Calculations on monoclinic Sc3MoN4 (space group P2/c) with r2SCAN+rVV10 yield an elongation of the equilibrium shape of 1, a flatness of the equilibrium shape of 1.04, a share of the equilibrium shape on its main form of face of 66 %, a mean surface energy of the equilibrium shape of 1.71 J/m², a formation energy of a 5 nm particle of -1.683 eV per atom and a sphericity of the equilibrium shape of 0.81. With r2SCAN0, we obtain for cubic Mg16ThSi7O32 (space group P-43m) a formation energy of -3.1 eV per atom. With r2SCAN+rVV10, we obtain for trigonal Li5Ga2C12 (space group P-3m1) a bulk modulus of 107 GPa. Calculations on a (101)-oriented orthorhombic Rh8CdZn7Sb8 surface (space group Immm) with RPBE yield an adsorption energy of H by RPBE of -0.15 eV. With r2SCAN, we obtain for tetragonal K2PdSi5S12 (space group I4/mcm) a density of 2.13 g/cm³, an energy above competing phases of -2 meV/atom and a cohesive energy of 4.14 eV/atom. Calculations on monoclinic W2O5(SO4) (space group P21/c) with HSE06+D3 yield a calculated band gap of 2.8 eV. Calculations on cubic InSCl (space group F-43m) with HSE06 yield a calculated band gap of 2.9 eV. Calculations on tetragonal NaCaMgCo2Ge2 (space group P4/nmm) with r2SCAN+rVV10 (remark: the magnetic order is undecided) yield a magnetic moment of 0.0 μB per atom.